First-principles data

Calculations on the polar Pca2₁ phase of HfO2 with 6.25 cat.% Sc and compensating vacancies on 1.56% of O sites (clamped to the polar phase's (111) plane at -1% biaxial strain, in its own lowest orientation, one quasi-random Hf30Sc2O63 cell) with PBEsol (remark: not checked against measurements) yield a calculated E_g (counting any defect levels) of 3.50 eV.